Calculated properties

| Compound | Space group | Method | Remark | Result |
|---|---|---|---|---|
| Zr3VP4 | P3m1 | PET-OMat-S (machine-learned potential) | - | E_f -1.20 eV per atom |
| CsNaZnS2 | I-4m2 | TPSS | - | mean atomic volume 25.9 A^3/atom |
| Na2Cu2SnTe4 | C2/m | hybrid DFT (HSE06) | - | mean atomic volume 26.8 A^3/atom |
| CsBiSe2 | R3m | DFT (PBEsol) | doubtful | static k value 30.5 |